Calculated properties

O-covered (8.5 atoms/nm²), Al/Ni-terminated NiAl(110) surface with one Cl adatom added, 0.94 nm² surface supercell by rev-vdW-DF2 (remark: the surface itself rearranges; the layer rearranges into a higher form than its reference, and a lower one may exist) -> shortest Cl–Al bond length between adsorbate and surface 2.35 Å
clean alpha-phase Al2O3(1-102) substrate after AlCl3 adsorption, 0.82 intact molecules per nm² by r²SCAN+rVV10 -> shortest bond from adsorbate Cl to surface Al 2.37 Å, shortest bond from adsorbate Al to surface O 1.84 Å, largest change in d(Al–Cl) from the free to the adsorbed molecule 0.218 Å